monoclinic AgPdF4 (C2/m) / DFT (r2SCAN) / E_f -1.4 eV atom⁻¹
tetragonal Nd4GeSe3 (I4/mmm) / DFT (r2SCAN) / E_f -1.9 eV atom⁻¹
hexagonal Pt3In2Bi (P6/mmm) / r2SCAN+rVV10 / E_f -0.3 eV atom⁻¹
orthorhombic ordered As2Te1.5S1.5 (Pmc21) / r2SCAN+rVV10 / E_f 0.0 eV atom⁻¹